Calculated properties

HfTi$_{3}$O$_{8}$ (C2/m, #12), +1.5% uniaxial strain parallel to [001] by GFN1-xTB (tight binding) -> orientationally averaged effective hole mass (harmonic average) 0.818 mₑ, energy relative to the unstrained structure 0.855 meV per atom, uniaxial normal stress (compression negative) 1.939 GPa
Mo$_{2}$SSe$_{3}$, 2D form, uniaxially strained in-plane by +2%, normal to a shortest lattice vector, remaining dimensions unchanged by PBEsol (remark: doubtful) -> electron affinity (EA) 3.88 eV
Ti$_{2}$Ag (I4/mmm, #139) by PBEsol -> cell volume per atom 16.5 Å³/atom
ZnHgSSe (P3m1, #156), at 1.5 GPa by PBE (remark: doubtful: the gap is so narrow that the bands may be inverted) -> orientationally averaged effective hole mass (harmonic average) 0.094 mₑ
Ba$_{2}$TiPbO$_{6}$ (Amm2, #38), biaxially strained by -1.5% in the (001) plane by r2SCAN -> CBM effective mass 0.55 mₑ
Pb$_{2}$Si$_{3}$C$_{3}$Sn$_{2}$ (R3m, #160) by rev-vdW-DF2 -> formation energy per atom 0.33 eV/atom
Y3TaO7 (C2221), +1% uniaxial strain along [010] by HSE06@PBE -> calculated energy band gap 5.45 eV
LiLaMo$_{2}$O$_{8}$ (I-4, #82), at 4 GPa by PBEsol -> cell length a 5.197 Å, c 11.05 Å, ρ 5.184 g cm⁻³, ⟨d$_{NN}$⟩ 1.879 Å, smallest first-neighbour distance of oxygen 1.774 Å, first-shell O bond distance (max.) 1.781 Å
W$_{2}$Mo$_{2}$Ge$_{3}$Si$_{5}$ (Amm2, #38) by r2SCAN -> cell volume per atom 14.0 Å³/atom
TaNbO$_{5}$ (P2/m, #10), biaxially strained by +1.5% in the (001) plane by HSE06@PBE -> calculated minimum direct band gap 4.245 eV
TaMoCuAl$_{5}$ (P4/mmm, #123), biaxially strained by -2% in the (001) plane by r2SCAN -> cell volume per atom 14.5 Å³/atom
MnCrP$_{2}$ (P-3m1, #164), using the MnVP$_{2}$ cell parameters by PBE -> ⟨d$_{NN}$⟩ 2.355 Å, avg. NN distance at the Cr site (6 neighbors) 2.373 Å
Ga$_{2}$AlAs$_{3}$ (Imm2, #44), +1.6% uniaxial strain parallel to [010] by GLLB-SC -> CBM effective mass 0.06 mₑ
Li$_{2}$MgIn (Fm-3m, #225) by PBEsol -> average DOS within approximately ±0.2 eV of the Fermi level 0.300 states/eV per atom, mean Fermi velocity ⟨v$_{F}$⟩ 10.12 10⁵ m/s, Drude ħω_p (rms average over x, y and z) 6.631 eV, direction-averaged ρλ 11.27 10⁻¹⁶ Ω m²
MgCdPb$_{2}$O$_{4}$ (I4mm, #107), biaxially strained by +0.8% in the (001) plane by r2SCAN+rVV10 -> calculated minimum direct band gap 0.611 eV
V3Ga (Cmmm) by PBE -> formation energy per atom -0.08 eV/atom
Zn$_{2}$FeGaO$_{5}$ (P6$_{3}$/mmc, #194) by PBE+U -> maximum local spin moment 4.320 Bohr magnetons
Mo$_{3}$Cr$_{3}$Sn$_{2}$ (R32, #155) by PET-OMat-S (machine-learned potential) -> bulk modulus B 146 GPa
alpha-quartz SiO2 (P3221), +1.5% uniaxial strain along [1-100] by PBEsol -> lowest Γ-point phonon frequency excluding acoustic modes (imaginary reported as negative) 114.4 1/cm, mean clamped-ion dielectric constant 2.465, n$_{∞}$ (orientational average) 1.570 [expt.: unstrained SiO2 (quartz, P3121): refractive index = 1.544 (at 589 nm, birefringent); unstrained SiO2 (α-quartz, P3121): electronic permittivity = 2.4]
ScLuTa$_{2}$O$_{8}$ (P2, #3) by PBE -> cell volume per atom 12.3 Å³/atom
NbBGe$_{2}$ (R3m, #160) by PBEsol -> formation energy per atom 0.11 eV/atom
WTi$_{3}$C$_{4}$ (R-3m, #166) by GFN1-xTB (tight binding) -> cell volume per atom 9.6 Å³/atom
Ga$_{4}$SeS$_{3}$, 2D form, uniaxial ΔL/L$_{0}$ = +0.8% along the in-plane direction orthogonal to a shortest lattice vector by r2SCAN+D3(BJ) -> energy relative to the unstrained structure 0.355 meV per atom, σ$_{2D}$ (uniaxial, tensile positive) 0.651 N/m
V2AlC MAX phase (P63/mmc), +1.2% uniaxial strain along [11-20] by LDA -> cell volume per atom 11.5 Å³/atom
Hf$_{3}$V$_{2}$N$_{5}$ (R-3m, #166), biaxially strained by +3% in the (0001) plane by MS2 -> calculated energy band gap 0.00 eV
MgO (Fm-3m), +4.5% biaxial strain in the (111) plane, other dimensions held by rigid-ion Morse (force field) -> energy relative to the unstrained structure 43.30 meV per atom, direction-averaged in-plane stress σ$_{ip}$ (positive for tension) 14.54 GPa
FeNbS$_{4}$ (P-6m2, #187) by PBE+D3(BJ) -> formation energy per atom -0.77 eV/atom
Sn$_{2}$GeSi (Pmm2, #25) by WC -> average DOS within approximately ±0.2 eV of the Fermi level 0.057 states/eV per atom
PtCo3Ge2Si2 (Pm), at 12 GPa by r2SCAN -> calculated energy band gap 0.00 eV
GeF$_{2}$ (Pnma, #62), biaxially strained by +1.5% in the (001) plane by revPBE+D3(BJ) (remark: doubtful) -> orientationally averaged effective hole mass (harmonic average) 5.284 mₑ
YAgO$_{2}$ (P6$_{3}$/mmc, #194), +3.6% biaxial strain in (0001), no Poisson relaxation by PET-OMAD-S+D3(BJ) (machine-learned potential) -> energy relative to the unstrained structure 29.10 meV per atom, direction-averaged in-plane stress σ$_{ip}$ (positive for tension) 7.581 GPa
In2PSb (R-3m) by AM05 -> average DOS within approximately ±0.2 eV of the Fermi level 0.467 states/eV per atom, mean Fermi velocity ⟨v$_{F}$⟩ 8.122 10⁵ m/s